When a neutral O vacancy in tetragonal PdO [P42/mmc] (32-atom cell, Pd-rich) is calculated with r²SCAN (remark: doubtful: it includes the strain energy of another functional's geometry), the ΔEf is 1.55 eV. We ran GGA-PBEsol on a hexagonal RuScGe(10-10) slab [P-62m] (film thickness 17.8 Å) (remark: doubtful: it includes the strain energy of another functional's geometry) and found that its surface energy is 2.15 J m⁻². In the lab, TiO2 (anatase, I41/amd) shows an ionisation energy of 7.3 eV (valence band maximum relative to vacuum). When the (100) facet of TiO₂(B) [C2/m] (film thickness 11.7 Å) is calculated with r2SCAN+rVV10, the VBM depth below vacuum is 7.87 eV. When Sn_{Pb} (q = 0) in a sheet of PbSnSSe (simulation box of 36 atoms) is calculated with GGA-PBE (remark: doubtful), the VBM depth below vacuum is 4.51 eV. We ran r²SCAN on B2 AlRu [Pm-3m] and found that its DOS within ~0.4 eV of EF is 0.705 states/eV per atom. When P_{Se} in trigonal MoWSeTe₃ [P3m1] (on 1 of 4 sublattice sites) is calculated with rev-vdW-DF2 (remark: doubtful: the moment doesn't fit the electron count, so bands are partly filled on this k-mesh), the net spin magnetic moment per cell is 0.555 μ_B and the max. atomic spin moment ms is 0.067 μ_B. We ran GGA-PBEsol on Vac_{N} (q = 0) (site 4 of 6) in trigonal AlGa₂N₃ [P3m1] (simulation box of 48 atoms) (remark: doubtful) and found that its net spin magnetic moment per cell is 0.250 μ_B and its max. atomic spin moment ms is 0.015 μ_B. When a rhombohedral HfCdO₃(11-20) slab [R3c] (film thickness 5.5 Å) is calculated with MACE-MPA-0 (machine-learned potential), the surface energy is 1.03 J m⁻².